Calculated properties

1. monoclinic hafnia (No. 14), Au on the Hf site, spin magnetic moments of 0 and 1 μB in charge states -1 and -2, respectively: r²SCAN mass-weighted displacement ΔQ between the charge states (-1/-2) 2.33 amu^½ Å, largest displacement of an atom between the charge states (-1/-2) 0.16 Å